DFT results

Crystal  Case  Functional  Result
gaseous ZnCl2(OH2)  -  PBE0-D3(BJ)  Zn-Cl bond length (central atom to ligand) 2.107 Å; Zn-O bond length (central atom to ligand) 2.136 Å; intrinsic atomic orbital charge on the central Zn 1.37 e; QTAIM charge on the central Zn 1.17 e
the transition state of the gas-phase ligand exchange ZrCl4 + Zn(C2H5)2 → Zr(C2H5)Cl3 + Zn(C2H5)Cl  singlet path  ωB97X-D3(BJ)  forming Zn–Cl bond length 2.43 Å; MBO(Zn···Cl) for the bond being formed 0.43